Simulation summary

We ran DFT-HSE06 on a substitutional B atom next to the Cr interstitial (B_Si–Cr_i) in Si (charge 0, spin 5/2, about C3v symmetry, nucleus: Si with 1 B at 2.07 Å and 3 Si at 2.39 Å, 4.31 Å from the atom with the most spin) and found that its N↑ − N↓ in the atom's Voronoi cell is 0.007 electrons, its PAW-sphere s spin population of the atom is 0.002 electrons, its PAW-sphere p spin population of the atom is -0.005 electrons and its integrated d spin density inside the atomic PAW sphere is 0.004 electrons.
When gaseous SiHMe(OEt)⁻ (singlet, anion of: ethoxohydrido(methyl)silicon) is calculated with ωB97X-D3(BJ), the distance from the silicon centre to a ligand hydrogen atom is 1.564 Å, the distance from the silicon centre to a ligand carbon atom is 1.957 Å, the internuclear separation R(Si–O) is 1.751 Å, the carbon–silicon–hydrogen angle is 95 °, the carbon–silicon–oxygen angle is 101 ° and the hydrogen–silicon–oxygen angle is 97 °.
We ran harmonic transition-state theory on r²SCAN+rVV10//rev-vdW-DF2 on the reaction MoO(acac)2(OH)* + H* → MoO(acac)2* + H2O* on Mo(321) (acac: acetylacetonate) (remark: the same calculation in rev-vdW-DF2 missed its lab check on barriers; a lower path, on which other bonds change too, may exist; only an estimate, as no saddle converged) and found that its log10(kf/s⁻¹) at 200 °C, per site at unit coverages is -18.9, its log10(kf/s⁻¹) at 300 °C, per site at unit coverages is -13.1, its log10(kf/s⁻¹) at 400 °C, per site at unit coverages is -9.0 and its log10 of the reverse rate constant in s⁻¹ at 300 °C, per site at unit coverages is -4.8.
We ran r²SCAN (VASP) on Au on Al's site at the intrinsic stacking fault on (111) in Al [Fm-3m] (relative to its site in the bulk) (remark: not checked against measurements) and found that its segregation energy in a hexagonally stacked layer 1.2 Å from the fault centre is 0.019 eV, its site energy at 3.5 Å from the fault center (cubic stacking) is 0.078 eV, its site energy at 5.8 Å from the fault center (cubic stacking) is -0.033 eV and its site energy at 10.4 Å from the fault center (cubic stacking) is -0.009 eV.
We ran DFT-r2SCAN on D03 Cu3Al (r2SCAN structure) (remark: the lattice has imaginary phonons at 295 K in one or more functionals) and found that its ρ₀ × λ, isotropic constant electron mean free path is 7.16 ×10⁻¹⁶ Ω m².
When a Zn atom (bonded to 4 O; 2.88 Å from the defect) at an O vacancy holding two H (charge +2; as one H on metal and a hydroxyl; the missing O was bonded to 4 In; nearest metals In at 2.0 Å, In at 2.2 Å, In at 2.3 Å, In at 2.5 Å and Ga at 3.5 Å) in amorphous In-Ga-Zn-O (In:Ga:Zn = 3:1:2) is calculated with LAK on r²SCAN geometries (remark: such values missed their lab check; a learned potential made the glass; includes a lasting rearrangement of the glass), the C_Q (e²qQ/h) of ⁶⁷Zn is 36.7 MHz.
We ran r²SCAN+rVV10 on H2 adsorbed on 4H-SiC(0001), with one OH on each top Si atom (coverage 1.02 per nm², intact) (remark: not checked against measurements; an idealized termination) and found that its binding energy to the surface (negative if bound) is -0.05 eV.
When O adsorbed on clean RuAl(110), coverage 16.0 nm⁻² (1.00 nm² cell) is calculated with rev-vdW-DF2//r²SCAN+rVV10 (remark: a rebuilt layer, which a real surface needn't reach; r2SCAN+rVV10 missed its lab check on level shifts; r2SCAN+rVV10's magnetism here may be an artefact), the E_vac − EF is 5.09 eV and the ΔWF vs. unmodified surface is 0.16 eV.